Ru (P63/mmc), in tension along [2-1-13], other stresses relaxed by RPBE (remark: not checked against measurements; in r2SCAN an instability sets in before the peak) => engineering strain at the peak of the tensile stress–strain curve 11.1 %
amorphous oxide with a metal composition of In:Ga:Zn = 2:3:1, O atom (bonded to 3 In and 1 Ga; 2.51 Å from the defect) at an O vacancy holding two H (charge +2; as one H on metal and a hydroxyl; the missing O was bonded to 1 In and 2 Ga; nearest metals Ga at 1.9 Å, In at 2.1 Å, Ga at 2.5 Å, In at 3.1 Å and Ga at 3.5 Å) by r2SCAN meta-GGA (remark: such values missed their lab check; a learned potential made the glass) => ¹⁷O quadrupole coupling C_Q (eQV_zz/h) -1.62 MHz, quadrupolar asymmetry parameter η_Q 0.37
Si2H6* → 2 SiH3* on Cl-precovered, Si-terminated NiSi2(111) (9.5 Cl nm⁻²), 1.15 nm² cell by RPBE//rev-vdW-DF2 (remark: the surface itself rearranges; the layer rearranges into a higher form than its reference, and a lower one may exist; no saddle, and the path may rise further) => energy of the highest point on the proposed reaction path with respect to the isolated adsorbed products 1.51 eV, maximum energy along the proposed reaction path, relative to the gas-phase reactant 4.31 eV
intermediate of the gas-phase oxidative addition Cu(hfac) + SiH2Cl2 → Cu(SiH2Cl)(hfac)Cl, singlet, with both the old and the new bonds; hfac: hexafluoroacetylacetonate by ωB97X-D3(BJ) => Si–Cl separation for the bond that undergoes scission in the reaction 2.10 angstrom, Mayer bond index of the Si-Cl bond that the reaction cleaves 0.94, r_Cu–Si (bond formed during the reaction) 3.08 angstrom, Mayer bond order of the new Cu–Si bond made by the reaction 0.06, r_Cu–Cl (bond formed during the reaction) 2.24 angstrom, Mayer bond order of the new Cu–Cl bond made by the reaction 0.49
interstitial O near the interface of monoclinic HfO2(001) on amorphous SiO2, 2.1 Å into the monoclinic HfO2 from interface 1, bonded to 1 O at charge +2, bonded to 1 Hf + 2 Si at charge -2 by r2SCAN meta-GGA (remark: one site in one model; a metastable level in HSE06; includes a wider rearrangement of the stack; the defect moves or rebonds away from this site; its depth differs with its charge; the same calculation in HSE06 missed its lab check) => (+2/+1) charge transition level above the VBM of monoclinic HfO2 1.51 eV
beta-Ga2O3 (C2/m), substitutional Zn on the Ga site complexed with substitutional Mg on the Ga site, charge -1, spin 1/2, on the Ga site with 4 O at a mean 1.84 Å and the Ga site with 6 O at a mean 2.00 Å, about C1 symmetry, nucleus: O with 1 Ga at 1.88 Å, 1 Zn at 1.99 Å and 1 Mg at 2.07 Å, with the most spin by HSE06 hybrid DFT => net p-electron spin within the atom's projector augmented-wave sphere 0.658 electrons
MgZn7Se8 (F-43m), substitutional Ba on the Zn site, an ordered alloy, on the 4b site with 4 Se neighbours at a mean 2.47 Å by DD-RSH-CAM => lowest thermodynamically stable charge state 0.00 e
reaction Ru(EtCp)2* → Ru(cyclo[C(CHCH3)CHCHCHCH])(EtCp)* + H* on Al-terminated RuAl(100) precovered with 13.6 H per nm², 1.61 nm² cell by r²SCAN+rVV10//rev-vdW-DF2 (remark: the same calculation in rev-vdW-DF2 missed its lab check on clean surfaces' barriers; it binds differently on the clean surface) => change in transition-state energy from the clean surface, with both energies relative to the gas -0.61 eV
SiMe3F adsorbed on bare monoclinic HfO2(-111), coverage 0.76 per nm², reacted: split into SiC3H9 (on O) and F (on Hf), 1 Si-F bond opened by rev-vdW-DF2//r²SCAN+rVV10 (remark: not checked against measurements; other products may be lower) => energy of reactive adsorption from the gas phase, negative for exothermic adsorption -1.84 eV
amorphous oxide with a metal composition of In:Ga:Zn = 1:4:1, O atom (bonded to 3 Ga; 3.35 Å from the defect) at an O vacancy holding one H (charge +1; as H on metal; the missing O was bonded to 1 In and 2 Ga; nearest metals Ga at 2.1 Å, In at 2.5 Å, Ga at 2.6 Å, Ga at 3.2 Å and Ga at 3.4 Å) by LAK on r²SCAN geometries (remark: such values missed their lab check; a learned potential made the glass) => ¹⁷O quadrupole coupling C_Q (eQV_zz/h) 4.11 MHz
amorphous oxide with a metal composition of In:Ga:Zn = 5:1:3, O atom (bonded to 2 In and 2 Zn; 3.24 Å from the defect) at an O vacancy holding one H (charge +1; as H on metal; the missing O was bonded to 1 In, 1 Ga and 1 Zn; nearest metals Ga at 1.7 Å, Zn at 1.8 Å, In at 2.3 Å, Zn at 3.4 Å and In at 3.5 Å) by HSE06 on r²SCAN geometries (remark: such values missed their lab check; a learned potential made the glass) => ¹⁷O quadrupole coupling C_Q (eQV_zz/h) 4.13 MHz
single Ta atom on free-standing ML 1T-SnS2 with a top-bottom S vacancy pair at the shortest possible separation by RPBE on r²SCAN+rVV10 geometries (remark: not checked against measurements; a lower state that displaces an atom of the sheet isn't counted) => permeation barrier across the sheet, referenced to the lowest-energy site 0.56 eV
short-circuited Cr(001)/wurtzite AlN(0001)/Cr(001) capacitor, 8 cation planes thick, bcc Cr strained to fit the film, abrupt single-domain model by r²SCAN+rVV10 (remark: not checked against measurements) => zero-field surface-normal polarization of the local structure at mid-thickness (layered hexagonal P6₃/mmc phase taken as P = 0) 135.2 μC cm⁻², perpendicular strain ε_⊥ at the centre of the film, measured from bulk with the same in-plane lattice -0.1 %, mean out-of-plane polar cation–anion off-centring in the bulk material 0.59 angstrom
gaseous Ti(OtBu), name: (tert-butoxo)titanium by binary-encounter-Bethe (BEB) theory on G0W0 levels//ωB97X-D3(BJ) (remark: not checked against measurements; a ground state's spin is unsure) => total electron ionization cross section at 50 eV 17.8 Å², total electron ionization cross section at 70 eV 18.6 Å², total electron ionization cross section at 100 eV 18.0 Å², total electron ionization cross section at 200 eV 14.2 Å², total electron ionization cross section at 500 eV 8.39 Å², total electron ionization cross section at 1000 eV 5.10 Å²
Sr4Hf3O10 in the Ruddlesden-Popper structure, (001) film at 0% biaxial strain, space group P21/c by r²SCAN+rVV10 (remark: not checked against measurements; the Ruddlesden-Popper cell can't hold tilts that may lower it) => O character of the VBM 0.95, proportion of the conduction band edge derived from hafnium states 0.80, proportion of the conduction band edge derived from strontium states 0.14, proportion of the conduction band edge derived from oxygen states 0.06
baddeleyite (ZrO2), substitutional Nb on the Zr site complexed with substitutional N on the O site, charge +1, spin 1/2, on the O site with 3 Zr at a mean 2.09 Å, about C1 symmetry, nucleus: N with 1 Nb at 2.02 Å and 2 Zr at 2.19 to 2.25 Å, part of the defect and with the most spin by HSE06 hybrid DFT (remark: this charge is never the stable one) => isotropic hyperfine parameter A_iso of ¹⁴N 18.7 MHz, ¹⁴N dipolar HFCC A_dip (A∥ = A_iso + 2A_dip) 36.1 MHz, C_Q(¹⁴N) 6.05 MHz, electric field gradient asymmetry parameter 0.19, Voronoi atomic spin population ρ 0.842 electrons, local s-channel spin population (PAW-sphere projection) 0.017 electrons
the gas-phase ligand exchange HfH2Cl2 + AlH3 → HfH3Cl + AlH2Cl by PW6B95-D3(BJ)//ωB97X-D3(BJ) (remark: not checked against measurements) => enthalpy change of the reaction at 298 K 56.9 kJ/mol
bare α-Al2O3(0001), reaction WCl5 → WCl4* + Cl* (dissociative adsorption), 1.37 nm² cell by r²SCAN+rVV10 (remark: not checked against measurements) => reaction energy relative to the separated reactants -3.29 eV, E_product − E_separated reactants at the lowest-energy site found -3.76 eV
perovskite-type KTaO3 in which niobium replaces 1 of the tantalum atoms in 8 formula units, stress-free, space group R3m by HSE06 on r²SCAN+rVV10 geometries (remark: not checked against measurements) => theoretical bandgap energy 3.47 eV
4H-SiC, substitutional Mg on the Si site complexed with substitutional Al on the Si site, 4H polytype, charge 0, spin 3/2, on the hexagonal site of Si and the quasi-cubic site of Si, about Cs symmetry, nucleus: Mg with 4 C at 2.10 to 2.13 Å, part of the defect, 2.1 Å from the atom with the most spin by PBEsol on HSE06 geometries (remark: the isotropic part lacks core polarization) => isotropic hyperfine constant a(²⁵Mg) 2.48 MHz, ²⁵Mg axial hyperfine parameter b (A∥ = a + 2b) -0.35 MHz
β-Si3N4(0001) (NH2: 6.0/nm², NH: 6.0/nm²), reaction N-H* + GeMe4 → N-GeMe3* + CH4 (first ligand exchange), 1.50 nm² cell by transition-state theory on HSE06-D3(BJ)//r²SCAN+rVV10 with a CCSD(T) cluster correction (remark: r2SCAN+rVV10 missed its lab check on barriers) => log_10 k(100 °C) for barrier crossing by the adsorbed reactant (k in s⁻¹) -21.9, log_10 k(200 °C) for barrier crossing by the adsorbed reactant (k in s⁻¹) -14.7, log_10 k(300 °C) for barrier crossing by the adsorbed reactant (k in s⁻¹) -10.0, log_10 k(400 °C) for barrier crossing by the adsorbed reactant (k in s⁻¹) -6.8
diamond-cubic Ge, single vacancy complexed with Bi at a substitutional site, at the measured lattice, charge -2, spin 1/2, about Cs symmetry, nucleus: Ge with 3 Ge at 2.44 to 2.45 Å and 1 Bi at 2.73 Å, 4.62 Å from the atom with the most spin, mean of 2 alike by PBEsol on HSE06 geometries (remark: probably depends on the cell's size; sensitive to the k-mesh) => Voronoi atomic spin population ρ 0.017 electrons
Si(110) surface whose outermost atoms are each bonded to one terminal H, ordered monolayer of the alkyne C6H10 (Si-H* + R-C≡CH → Si-CH=CHR*, R = butyl) by rev-vdW-DF2 (remark: not checked against measurements; a small difference, which magnifies errors) => incremental reaction energy per added molecule (3.19 → 4.79 nm⁻², negative if exothermic) -2.1 eV
gas-phase protolysis Hf(N(CH3)2)4 + N2H4 → Hf(N(CH3)2)3(NH2NH) + HN(CH3)2 by transition-state theory with Eckart tunneling on PW6B95-D3(BJ)//ωB97X-D3(BJ) (remark: the same calculation in ωB97M-V missed its lab check on rates; overstated, as the saddle lies below the reactants) => base-10 logarithm of the limiting high-pressure rate constant k_∞ in cm³ molecule⁻¹ s⁻¹ at 100 °C -14.0, base-10 logarithm of the limiting high-pressure rate constant k_∞ in cm³ molecule⁻¹ s⁻¹ at 200 °C -14.3, base-10 logarithm of the limiting high-pressure rate constant k_∞ in cm³ molecule⁻¹ s⁻¹ at 300 °C -14.4, base-10 logarithm of the limiting high-pressure rate constant k_∞ in cm³ molecule⁻¹ s⁻¹ at 400 °C -14.4